## CoPd3 (P4/mmm), at 4 GPa
r²SCAN results
magnetic moment: 0.77 μB/atom
observed: CoPd3 (phase not stated) at ambient pressure: saturation moment per atom = 0.85 μB (extrapolated to 0 K and infinite field, magnetic induction)

## Pb2CuHgO4 (#123)
GGA-PBEsol results
density of states within about 0.2 eV of the Fermi level: 0.105 states/eV per atom